Calculated properties

r2SCAN run on orthorhombic Ta2MgO6 (Pmn21) finished: largest longitudinal piezoelectric stress constant = 3.37 C/m2, longitudinal d_max = 17.9 pC/N, max. shear d coefficient = 45.7 pC/N, hydrostatic charge coefficient dh (absolute value) = 0.0 pC/N, effective g33 along the optimum direction = 32.8 mV m/N, max. coupling kt² = 8.3 %